DFT results

Crystal  Space group  System  Theory  Remark  Result
Sn4CuAu2Co  P2/m  [001] axis strained uniaxially by +0.75%  r²SCAN  -  lattice parameter a 5.293 Å; b-axis length 4.159 Å; c-axis lattice parameter 7.248 Å; D_calc 10.32 g/cm^3; average nearest-neighbor distance ⟨d_NN⟩ 2.629 Å; shortest Co nearest-neighbour distance 2.615 Å
PtTiS2Te2  -  sheet  r²SCAN  doubtful  WF 4.54 eV